First-principles data

When SnTe2Se [No. 63] is calculated with r²SCAN+rVV10, the NN Sn–Se separation is 2.85 Å and the minimum Te–Te interatomic distance is 3.03 Å.
We ran r2SCAN meta-GGA on CoPdIn2 [P4/mmm] and found that its NN Co–In separation is 2.72 Å and its NN Pd–In separation is 2.82 Å.
We ran r²SCAN+rVV10 on Rb2UTaS6 (rubidium uranium tantalum sulfide) [No. 166] and found that its NN Ta–S separation is 2.43 Å, its NN U–S separation is 2.58 Å and its NN Rb–S separation is 3.58 Å.
When Ni9CuGe2 (nickel copper germanide) [No. 123] is calculated with r2SCAN meta-GGA, the NN Ni–Ge separation is 2.47 Å, the NN Ni–Cu separation is 2.48 Å and the minimum Ni–Ni interatomic distance is 2.48 Å.
We ran r2SCAN meta-GGA on the Tm-Hg compound TmHg3 [No. 194] and found that its NN Tm–Hg separation is 3.09 Å.
We ran r2SCAN meta-GGA on Cs4Np3O10 (cesium neptunium oxide) [No. 139] and found that its NN Np–O separation is 1.90 Å and its NN Cs–O separation is 3.10 Å.
When Ag3ThI8 (silver thorium iodide) [No. 166] is calculated with r²SCAN+rVV10, the NN Ag–I separation is 2.88 Å and the NN Th–I separation is 3.07 Å.
We ran r²SCAN+rVV10 on Ca3SnI8 [R-3m] and found that its NN Ca–I separation is 3.13 Å and its NN Sn–I separation is 3.17 Å.
When LaPd2 [P6/mmm] is calculated with r2SCAN meta-GGA, the minimum Pd–Pd interatomic distance is 2.61 Å and the NN La–Pd separation is 3.24 Å.
When CaCu3Ge4O12 [No. 204] is calculated with r2SCAN meta-GGA, the NN Ge–O separation is 1.90 Å, the NN Cu–O separation is 1.96 Å and the NN Ca–O separation is 2.55 Å.
We ran r2SCAN meta-GGA on the Eu-Rh-Ga compound Eu2Rh3Ga9 [No. 63] and found that its NN Rh–Ga separation is 2.59 Å and its NN Eu–Ga separation is 3.07 Å.
When LiFeP2O7 [No. 5] is calculated with r²SCAN+U, the NN P–O separation is 1.51 Å, the NN Fe–O separation is 1.96 Å and the NN Li–O separation is 2.08 Å.
We ran r2SCAN meta-GGA on the Cu-In-Ga compound CuInGa [No. 129] and found that its NN Cu–Ga separation is 2.52 Å and its NN Cu–In separation is 2.72 Å.
When RbV2WO8 (rubidium vanadium tungsten oxide) [No. 12] is calculated with r²SCAN+U, the NN V–O separation is 1.61 Å, the NN W–O separation is 1.93 Å and the NN Rb–O separation is 3.01 Å.
We ran r²SCAN+U+rVV10 on VBr3 (vanadium bromide) [No. 15] and found that its NN V–Br separation is 2.51 Å.
When the Hf-Co-Ir-Ga compound HfCoIrGa [No. 216] is calculated with r2SCAN meta-GGA, the NN Co–Ga separation is 2.68 Å, the NN Hf–Co separation is 2.68 Å and the NN Hf–Ir separation is 2.68 Å.